Simulation summary

formula  system  method  remark  log10 of the uptake rate on oxidised W over that on HfO2 at 250 °C
WO3 (amorphous, OH: 4.1 nm⁻², W native oxide model) vs HfO2 (amorphous, OH: 6.7 nm⁻²)  initial uptake of MoO2Cl2 after the inhibitor (dimethylamino)trimethylsilane (100 Pa; a layer with a one-molecule gap in each cell wherever it stays), precursor at 10 Pa  transition-state theory on HSE06-D3(BJ)//r²SCAN+rVV10 (no better than guessing on published processes)  r2SCAN+rVV10 missed its lab check on sticking probabilities; first steps on ideal surfaces, not a film's selectivity; one patch of a glass that a learned potential made; this approach missed its lab check on selectivity; uptake on oxidised W may be too low  -11.8